DFT results

At the r²SCAN level, NbRhSb(111) (#216) (Nb termination above Rh) shows a work function of 4.21 eV.